{"compound": "Mg6CoIn2 intermetallic", "space_group": "#189", "method": "r²SCAN", "quadrupole coupling size (In) [MHz]": 206, "highest NQR line (In) [MHz]": 34.3}